Computed values

amorphous InGaZnO_x (In/Ga/Zn molar ratio 2/2/1), O atom (bonded to 2 In and 2 Zn; 3.12 Å from the defect) at interstitial H (charge +1; as a hydroxyl; nearest metals Zn at 2.3 Å, In at 2.5 Å, Zn at 2.6 Å, In at 2.6 Å and In at 2.8 Å)
functional: LAK on r2SCAN geometries
remark: such values missed their lab check; a learned potential made the glass
C_Q (e²qQ/h) of ¹⁷O: 1.42 MHz